Simulation summary

DFT-r2SCAN gives neutral antisite Mg on the Cu sublattice (MgCu) in Ba4Mg2RhCu (P-6m2, No. 187) (32-atom supercell, referenced to the pure elements) a defect formation energy of 0.5 eV.

r2SCAN+SOC gives Ta5Rh (010) (Cmmm, No. 65) (13.6-Å-thick slab) a work function of 4.8 eV.

SCAN+rVV10 gives Ca2Bi3 (110) (C2/m, No. 12) (12.0-Å-thick slab) (remark: doubtful: it includes the strain energy of another functional's geometry) a surface energy of 0.6 J/m².

HSE06+D3(BJ) predicts that a neutral H vacancy (site 4 of 4) in AgCN4H4 (P-1) (40-atom cell) (remark: doubtful: differences from other cells or methods may come from unequal k-meshes, smearings or other settings) has a largest spin moment on one atom of 0.201 μB.